{"compound": "hydroxylated monoclinic ZrO₂(001) surface (7.5 bridging OH/nm²)", "system": "surface Zr atom (bonded to 6 O, and to N of the adsorbate; 1.0 Å below the adsorbate-free surface's top heavy atom) beside the adsorbed product of the step O-H* + Zr(NEtMe)4 → O-Zr(NEtMe)3* + HNEtMe, coverage 0.93 per nm²", "method": "r²SCAN ΔSCF on r²SCAN+rVV10 geometries", "remark": "its lab check passed, but had no case like this; the product may have lower forms; less sure for a transition metal in a compound", "ΔBE(Zr 3d5/2) vs. the substrate peak [eV]": -0.07, "Zr 3d5/2 initial-state shift vs. the substrate line [eV]": -0.05, "relaxation contribution to the Zr 3d5/2 chemical shift with respect to the substrate peak [eV]": -0.02}